First-principles data

Calculations on Ti substituting for In in chalcopyrite AgInS2 (I-42d) (1 in 10) with r2SCAN50 (remark: doubtful) yield a theoretical largest energy gap near the Fermi level of 4.315 eV. Measurements on undoped AgInS2 (chalcopyrite, I-42d) find a band gap of 1.9 eV (direct, at unspecified low temperature, electroreflectance). With r2SCAN, we obtain for hafnium replacing vanadium (Hf<sub>V</sub>) in Ag1 Rb2 Se4 V1 (Fddd) (1 in 4) a cell length a of 6.067 Å, a cell length b of 13.94 Å, a c-axis length of 24.33 Å, an average nearest-neighbor distance at the 4-coordinate dopant site of 2.509 Å and a change in cell volume per atom of 2.165 %.